Simulation summary

r²SCAN gives CaMgIn (I4/mmm) an average DOS within approximately ±0.2 eV of the Fermi level of 0.628 states/eV per atom, a free-carrier plasma energy averaged over all directions of 4.448 eV, an unscreened plasma energy in the basal plane of 4.872 eV, an unscreened plasma frequency along c of 3.445 eV, a directionally averaged resistivity–mean free path product of 15.79 10⁻¹⁶ Ω m² and a resistivity–mean free path product in the basal plane of 13.32 10⁻¹⁶ Ω m².
WC gives K2SnSTe2 (P3m1) an average DOS within approximately ±0.2 eV of the Fermi level of 0.653 states/eV per atom.
HSE06 predicts that HfPd2Au (I4/mmm) has an average DOS within approximately ±0.2 eV of the Fermi level of 0.257 states/eV per atom and an average Fermi velocity of 7.532 10⁵ m/s.
rVV10 predicts that TaNbCS2 (C2/m) has an average DOS within approximately ±0.2 eV of the Fermi level of 0.294 states/eV per atom, an isotropic shear modulus μ (Hill approximation) of 43.66 GPa, a Hill Young's modulus E_H of 109.4 GPa and a Poisson's ratio (Hill) of 0.253.